First-principles data

We ran MS-B86bl on RuNiAl in P3m1 and found that its net magnetic moment is 0.17 μB/atom.
When CrSeBr in C2/m (up-up-down magnetic order) is calculated with HSE12, the net magnetic moment is 0.33 μB/atom.
When MnO in Cm (at 4 GPa) is calculated with r²SCAN, the net magnetic moment is 0.00 μB/atom.
We ran PBEsol+SOC on MnTe in P4/nmm (on the lattice of CoTe) and found that its net magnetic moment is 0.82 μB/atom.